Simulation summary

Within HISS, (V_O + H) near the interface of GaN(1-100) with overlying SiO₂ (z = 0.7 Å into amorphous SiO₂, with z = 0 at interface 1) (remark: one site in one model; a metastable level in HSE06; the passivant doesn't stay bonded at the defect; its depth differs with its charge; the same calculation in HSE06 missed its lab check) is found to have a transition level above valence band of GaN (+3/+2) of 1.24 eV and a transition level above valence band of GaN (+2/+1) of 0.23 eV.
Within hybrid DFT (HSE06), interstitial O in the near-interface region of the Al₂O₃/GaN(0001) system (2.2 Å into the GaN from interface 1, the Ga face, (0001), of GaN against Al2O3, bonded to 4 Ga at charge +2, bonded to 3 Ga at charge -2) (remark: one site in one model; a metastable level; not converged with the cell's size; this method missed its lab check) is found to have a transition level above valence band of GaN (-1/-2) of 1.93 eV, a transition level below conduction band of GaN (-1/-2) of 1.28 eV, a transition level above valence band of amorphous Al2O3 (-1/-2) of 2.33 eV and a transition level below conduction band of amorphous Al2O3 (-1/-2) of 3.10 eV.